According to HSE06@PBE, Al2TaNbO8 (Cm) (-3% biaxial strain in the (100) plane, other dimensions held) has a calculated Eg^dir of 6.046 eV.

According to evGW0@PBEsol, NbTaLa2O8 (P2) (under +1.5% shear between [100] and [010]) has a calculated Eg^dir of 6.054 eV.